First-principles data

Sr2MgBiP (space group Cmc21) | DFT-r2SCAN | volume 31.3 Å³/atom